SOGGA run on BaPd2Ag4 (I4/mmm, No. 139) finished: bulk modulus = 100 GPa
PBEsol run on Gd3Cu2AgO6 (C2/m, No. 12) finished: bulk modulus = 119 GPa
HSE06 run on NbNi4 (I4/m) finished: bulk modulus = 222 GPa
PBEsol run on ordered In0.25Ga0.75P0.5Sb0.5 (P-4m2, No. 115) finished: bulk modulus = 61 GPa